Calculated properties

reduced-density amorphous InGaZnO$_4$ (ρ = 5.24 g cm⁻³), O atom (bonded to 1 In, 1 Ga and 1 Zn; 3.20 Å from the defect) at interstitial H (charge -1; as a hydroxyl; nearest metals Zn at 2.4 Å, In at 2.6 Å, In at 3.0 Å, Ga at 3.2 Å and Ga at 3.2 Å) by r2SCAN meta-GGA (remark: such values missed their lab check; a learned potential made the glass; metals trap two of the electrons, and in HSE06 such forms are almost never as stable as charge +1; includes a lasting rearrangement of the glass) → electric quadrupole coupling constant C_Q of the O-17 nucleus 5.06 MHz, asymmetry η$_Q$ of the quadrupole coupling tensor 0.22